Simulation summary

[DFT-HSE06] ordered Mg0.25Cd0.5Zn0.25Se [I-4, no. 82]: cell volume per atom = 26.7 A^3/atom
[DFT-r2SCAN] intermetallic ScNi3Ga2 [C2/m, no. 12]: shear modulus μ = 57 GPa, tensile modulus = 151 GPa